First-principles data

r²SCAN+rVV10//rev-vdW-DF2 gives the surface reaction Al(CH₃)₂(ads) + MoO₂Cl₂(ads) → Al(CH₃)₂Cl(ads) + MoO₂Cl(ads) on Mo(110) (remark: the same calculation in rev-vdW-DF2 missed its lab check; only an estimate, as no saddle converged) an activation barrier with respect to the separately adsorbed reactants of 0.37 eV.
rev-vdW-DF2//r²SCAN+rVV10 gives the reaction Cl* + AsH3 → AsH2* + HCl on dimerized Si(100)-(2×1) surface saturated with one Cl atom per dimer atom (cell footprint 1.18 nm²) (remark: r2SCAN+rVV10 missed its lab check on barriers) an E_TS − E_IS, with the adsorbed state as initial state (IS) of 1.11 eV and an apparent barrier (transition state vs. separated reactants) of 0.97 eV.
HSE06 gives near-interface regular Zn–O bond, a-SiO₂ on a-InGaZnO₄ (0.6 Å into the amorphous SiO2 from interface 1, total charge 0, reaction: Zn-O + H2O → Zn-OH + H-O) (remark: one path at one site in one model; the bonds that change differ from those named; not checked against measurements) a ΔE_IS vs. neutral site + H₂O(g) of -0.16 eV, a relative energy of the transition state (zero: separated neutral site and H₂O gas molecule) of 1.96 eV and an energy change from the isolated neutral site and gaseous H₂O to the final state of 1.68 eV.
r²SCAN-D4//ωB97X-D3(BJ) gives the gas-phase reaction HfCl4 + SiH3OSiOSiH3 → Hf(SiCl(OSiH3)2)Cl3 (second reactant: a molecular model of a twofold Si, which is a silylene; surface modeled: silica) (remark: not checked against measurements) a relative enthalpy ΔH of the singlet TS in step 1 of 2 at 298 K (separated reactants as zero) of -56.9 kJ mol⁻¹.
r²SCAN + Boltzmann transport with a constant mean free path predicts that γ-titanium monohydride in P4₂/mmc (at the r2SCAN equilibrium geometry) (remark: this method missed its lab check; the lattice has imaginary phonons at 295 K in one or more functionals; a component's sign depends on the scattering that is assumed; the bands' parts of the mean Hall coefficient nearly cancel, so unequal scattering could change even its sign; so anisotropic that a polycrystal's value can lie far from the mean) has a weak-field ordinary Hall coefficient at 295 K with the magnetic field along the a axis of 0.064 ×10⁻¹⁰ m³/C, a R_H (ordinary, B → 0, B ∥ c, T = 295 K, negative if electron-like) of 0.377 ×10⁻¹⁰ m³/C and a direction-averaged initial slope dρ_H/dB of the ordinary Hall resistivity at 295 K (negative if electron-like) of 0.168 ×10⁻¹⁰ m³/C.
PBEsol on r²SCAN+rVV10 geometries gives perovskite SrHfO3 with 1 Y for Hf and 1 interstitial H in 8 formula units (lowest arrangement found, stress-free, space group P1, pseudocubic axes a ≤ b ≤ c) (remark: not checked against measurements) an average strontium Born charge along a of 2.43 e, a ⟨Z*_bb⟩ of Sr of 2.54 e, a site-averaged BEC of Sr along c of 2.53 e, an average hafnium Born charge along a of 5.67 e, a ⟨Z*_bb⟩ of Hf of 5.47 e and a site-averaged BEC of Hf along c of 5.62 e.
RPBE ΔSCF on r²SCAN+rVV10 geometries gives an S atom (in CH3O2S; bonded to 2 O and C, and to Ru of the surface) of reacted MeSO3H (split into CH3O2S (on Ru) and OH (on Ru)) on bare Ru(0001) (coverage 0.99 per nm²) (remark: not checked against measurements; other products may be lower) a core-level S 2p3/2 binding-energy shift (relative to S bonded to 3 O and C in gaseous MeSO3H, after adding the adsorbate-free surface's work function) of -3.52 eV.
harmonic transition-state theory on optB88-vdW//rev-vdW-DF2 predicts that SiH₃OC(CH₃)(CHC(CH₃)(O))* → acac* + SiH₃* on Rh(211) (acac: acetylacetonate) (remark: the same calculation in rev-vdW-DF2 missed its lab check on barriers; a lower, chelated state may have been missed; the path may rise further; it probably has a faster way to split; only an estimate, as no saddle converged; further bonds break past the saddle) has a log10 of the forward rate constant in s⁻¹ at 200 °C of 11.7, a log10 of the forward rate constant in s⁻¹ at 300 °C of 11.9 and a log10 of the forward rate constant in s⁻¹ at 400 °C of 12.1.
r²SCAN+rVV10 predicts that W-site Zr in free-standing 2H-WS₂ single layer (remark: such values missed their lab check) has an acceptor ionization energy (-/0) of 0.69 eV, an E_CBM - E(-/0) of 1.29 eV, a (0/-1) charge transition level relative to the vacuum level of -5.27 eV, an E(2-/-) - E_VBM of 1.76 eV, an E_CBM - E(2-/-) of 0.21 eV and a (-1/-2) charge transition level relative to the vacuum level of -4.19 eV.
HSE06 predicts that a Ga interstitial in indium gallium zinc oxide in P2/m (Ga and Zn ordered in rows, charge +2, spin 1/2, about Cs symmetry, nucleus: O with 1 Ga at 1.91 Å, 1 Zn at 2.08 Å and 2 In at 2.22 Å, 2.96 Å from the atom with the most spin, mean of 2 alike) (remark: this charge is never the stable one) has a PAW-sphere p spin population of the atom of 0.060 electrons.
RPBE//rev-vdW-DF2 gives the elementary step CH₃NH* → CH₃N* + H* on the Al-terminated (110) surface of γ-TiAl an E_a from the adsorbed reactant of 1.04 eV.
r²SCAN+rVV10 predicts that the reaction O-H* + (O)2HfCl2* → (O)3HfCl* + HCl (later ligand exchange; following O-H* + HfCl4 → O-HfCl3* + HCl and then O-H* + O-HfCl3* → (O)2HfCl2* + HCl; the grafted Hf is bonded to two O and two OH of the surface) on α-Al₂O₃(0001), hydroxylated, 15.3 bridging OH groups/nm² (cell cross-section 1.37 nm² parallel to the surface) (remark: not checked against measurements) has a ΔE_rxn (separated products) of 1.30 eV, an overall reaction energy to separated products, best site found of 1.24 eV, a ΔE(ads. products), pre-desorption reaction energy of 0.96 eV and an energy required to desorb the gaseous product of 0.34 eV.
transition-state theory on r²SCAN+rVV10 predicts that bis(ethylcyclopentadienyl)ruthenium adsorbed on bare cobalt(0001) (cell footprint 0.84 nm²) (remark: a lower, reacted state exists; crowded by its periodic images) has an Arrhenius activation energy for molecular desorption (250 °C) of 1.28 eV, a log10 of the prefactor of molecular desorption in s⁻¹ at 250 °C of 17.5, a log10[k_des,mol (s⁻¹)] at 150 °C of 2.3, a log10[k_des,mol (s⁻¹)] at 250 °C of 5.3, a log10[k_des,mol (s⁻¹)] at 350 °C of 7.2 and a log10[k_des,mol (s⁻¹)] at 450 °C of 8.6.
RPBE//rev-vdW-DF2 gives Rh(CH₃CH(CH₂)CH₃)F₂/RhAl(110) (Al/Rh-terminated) (remark: the same calculation in rev-vdW-DF2 missed its lab check) an energy of formation from Rh(s), CH₄(g), HF(g) and H₂(g) of 3.18 eV.
ωB97M-V without VV10//ωB97X-D3(BJ) gives gaseous InBr3(NCMe) (name: (acetonitrile)tribromoindium) a magnitude of the dipole moment of 9.15 D.
harmonic transition-state theory on r²SCAN+rVV10//rev-vdW-DF2 gives the reaction Co(tmeda)Cl2* → Co(CH3N(CH3)CH2CHN(CH3)CH3)Cl2* + H* on Si-terminated CoSi2(111) (tmeda: tetramethylethylenediamine) (remark: the same calculation in rev-vdW-DF2 missed its lab check on barriers; the path may rise further; the barrier may be too low, as DFT didn't follow the whole path; only an estimate, as no saddle converged) a log10 of the forward rate constant in s⁻¹ at 200 °C of -8.0, a log10 of the forward rate constant in s⁻¹ at 300 °C of -4.7, a log10 of the forward rate constant in s⁻¹ at 400 °C of -2.5 and a log10 of the reaction probability per incident gas molecule at 300 °C of -6.5.